{"compound": "Si(100)-(2×1), with one NH2 and one H on each dimer, and every NH2 on the same side of the row", "system": "etch step (*Si)2(*SiH)Si(NH2) + H2O(g) + H2O(g) → (*Si)2(*SiH)Si(OH) + H2O(g) + NH3(g) (H2O replacing NH2, with a second H2O as the proton's relay), 1.18 nm² cell", "method": "transition-state theory on RPBE//r²SCAN+rVV10", "remark": "r2SCAN+rVV10 missed its lab check on barriers", "log10 of the rate constant in s⁻¹ for passage from the adsorbed state through the TS at 25 °C": -4.8, "log10 of the rate constant in s⁻¹ for passage from the adsorbed state through the TS at 250 °C": 1.6}
{"compound": "amorphous SiO2 slab with an areal density of 4.1 OH per nm²", "system": "etch step (*O)2Si(OH)2 + HF(g) + H2O(g) → (*O)2SiF(OH) + H2O(g) + H2O(g) (HF replacing OH, with H2O as the proton's relay), at a site where one Si atom starts bonded to O at 1.60, O at 1.63, O at 1.64, O at 1.64 Å, 1.45 nm² cell", "method": "transition-state theory on r²SCAN+rVV10", "remark": "this method missed its lab check on barriers; one patch of a glass that a learned potential made; one site of one small amorphous model; the products lie above the transition state; the surface is metastable, as it has a lower form", "lg(k/s⁻¹) at 25 °C, reactant already adsorbed": 1.6, "lg(k/s⁻¹) at 250 °C, reactant already adsorbed": 5.6, "lg(k/s⁻¹) at 600 °C, reactant already adsorbed": 7.8}
{"compound": "Si(111)-2×2 adatom surface, otherwise clean", "system": "reaction Cl* + H* → HCl(g) (recombinative desorption) at an adatom and the nearest rest atom (Ge-Cl and Ge-H), 1.54 nm² cell", "method": "transition-state theory on r²SCAN+rVV10", "remark": "this method missed its lab check on barriers", "log10(k/s⁻¹) at 400 °C": 0.9, "log10(k/s⁻¹) at 600 °C": 3.8, "log10(k/s⁻¹) at 800 °C": 5.6, "log10(k/s⁻¹) at 1000 °C": 6.8}